First-principles data

BaCaF2Br2 (space group P4mm); r2SCAN (remark: without LO-TO splitting); maximum zone-center phonon frequency (no LO-TO splitting) 292 cm⁻¹
CsClF₆ (space group R3̄m, No. 166), +1% strain applied along the [112̄0] axis; r2SCAN (remark: without LO-TO splitting); maximum zone-center phonon frequency (no LO-TO splitting) 598 cm⁻¹
CrIn4 (space group Im-3m); HSE06 (remark: without LO-TO splitting); maximum zone-center phonon frequency (no LO-TO splitting) 267 cm⁻¹
SrY₂P (space group R3̄m, No. 166); PBEsol (remark: without LO-TO splitting); maximum zone-center phonon frequency (no LO-TO splitting) 316 cm⁻¹